Computed values

Q: What does DFT-LDA give for orthorhombic ordered Cs1.5Rb0.5IrClBr5 (Pmm2, #25) (at 4 GPa) (remark: doubtful: the smearing may have much effect on the result)?
A: The magnetic moment is 0.00 Bohr magnetons per atom.

Q: What does r²SCAN give for Co2Ag2Ir3 (Cm) (-0.8% biaxial strain in the (001) plane)?
A: The magnetic moment is 0.80 Bohr magnetons per atom.

Q: What does BEEF-vdW give for monoclinic Cu2Ni7 (C2/m, #12)?
A: The magnetic moment is 0.40 Bohr magnetons per atom.

Q: What does HSE give for Sc2TiInO6 (R3)?
A: The magnetic moment is 0.10 Bohr magnetons per atom.

Task: estimate the GGA-PBEsol result for TiIrCoCu (F-43m) (on the lattice of TiIrCoAl).
Answer: magnetic moment 0.14 Bohr magnetons per atom

Task: estimate the GGA-PBEsol result for tetragonal MnCs2F2Br4 (I4/mmm, #139).
Answer: magnetic moment 0.33 Bohr magnetons per atom

Q: What does r²SCAN give for orthorhombic WUB4 (Cmmm, #65) (+3% biaxial strain in the (001) plane, other dimensions held) (remark: doubtful)?
A: The magnetic moment is 0.35 Bohr magnetons per atom.

Q: What does r²SCAN give for orthorhombic cadmium iron oxide (Imma, #74)?
A: The magnetic moment is 0.00 Bohr magnetons per atom.

Q: What does HSE give for hexagonal Pb5GaMn6Zr (P-6m2, #187) (remark: not the ground state)?
A: The magnetic moment is 1.80 Bohr magnetons per atom.

Q: What does vdW-DF2 give for MnB4 (Pnnm) (+2.25% uniaxial strain along [100])?
A: The magnetic moment is 0.11 Bohr magnetons per atom.

Task: estimate the GGA-PBEsol result for PdNi2In (P4/mmm).
Answer: magnetic moment 0.15 Bohr magnetons per atom

Q: What does GGA-PBEsol give for orthorhombic Co6TiSi5 (Cmmm, #65) (at 6 GPa)?
A: The magnetic moment is 0.00 Bohr magnetons per atom.

Q: What does HSE give for orthorhombic Bi2FeCoO8 (Cmmm, #65) (+1.5% biaxial strain in the (100) plane)?
A: The magnetic moment is 0.40 Bohr magnetons per atom.

Task: estimate the GAM result for orthorhombic NiFeCu2Co6 (Amm2, #38) (on the lattice of Co6Pd2FeNi).
Answer: magnetic moment 1.40 Bohr magnetons per atom

Task: estimate the GGA-PBEsol result for tetragonal AlCr5Si4 (P4/mmm, #123).
Answer: magnetic moment 0.62 Bohr magnetons per atom

Q: What does DFT-LDA give for tetragonal AuRh (I41/amd, #141)?
A: The magnetic moment is 0.13 Bohr magnetons per atom.

Task: estimate the SOGGA result for IrRh2Fe3Co2 (Fmmm).
Answer: magnetic moment 1.30 Bohr magnetons per atom

Task: estimate the PBEsol+SOC result for tetragonal Ni4PdPt3 (P4mm, #99).
Answer: magnetic moment 0.43 Bohr magnetons per atom

Task: estimate the GGA-PBEsol result for tetragonal Ni2LaS4 (I41/a, #88) (spins alternating (001) planes).
Answer: magnetic moment 0.00 Bohr magnetons per atom

Task: estimate the GGA-PBEsol result for trirutile copper(II) tantalate (-4.5% uniaxial strain along [110]) (remark: doubtful: the cell isn't fully relaxed).
Answer: magnetic moment 0.11 Bohr magnetons per atom

Q: What does MGGAC give for Na2MnF6 (P-31m)?
A: The magnetic moment is 0.33 Bohr magnetons per atom.

Task: estimate the GGA-PBEsol result for MoAu8 (I4/mmm).
Answer: magnetic moment 0.20 Bohr magnetons per atom

Q: What does optB88-vdW give for orthorhombic cupric molybdate (Cmcm, #63)?
A: The magnetic moment is 0.17 Bohr magnetons per atom.

Q: What does HSE give for monoclinic Rh2Y5O12 (C2/m, #12) (at 4 GPa)?
A: The magnetic moment is 0.16 Bohr magnetons per atom.

Task: estimate the AM05 result for Co2AgCu3 (P4/mmm).
Answer: magnetic moment 0.56 Bohr magnetons per atom

Task: estimate the r²SCAN result for rhombohedral FeRuMg2O6 (R3, #146) (R3 order with 23% unlike pairs) (remark: doubtful).
Answer: magnetic moment 0.50 Bohr magnetons per atom

Task: estimate the GGA-PBEsol result for cubic AuCo7 (Fm-3m, #225).
Answer: magnetic moment 1.40 Bohr magnetons per atom

Task: estimate the GGA-PBEsol result for orthorhombic Mn2KCl7 (Cmmm, #65) (remark: not the ground state).
Answer: magnetic moment 0.80 Bohr magnetons per atom

Q: What does GGA-PBEsol give for rhombohedral Co7Mn6 (R-3m, #166) (remark: doubtful: the run may have ended in a false, metastable or unconverged electronic or spin state)?
A: The magnetic moment is 1.60 Bohr magnetons per atom.

Q: What does optB88-vdW give for rhombohedral bismuth nickel oxide (R3m, #160) (on the lattice of BiFeO3)?
A: The magnetic moment is 0.07 Bohr magnetons per atom.

Task: estimate the r2SCAN-L result for rhombohedral VGaMn3Se8 (R3m, #160) (+0.5% biaxial strain in the (0001) plane) (remark: doubtful).
Answer: magnetic moment 0.54 Bohr magnetons per atom

Task: estimate the rVV10+SOC result for NiO2 (P42/mnm).
Answer: magnetic moment 0.16 Bohr magnetons per atom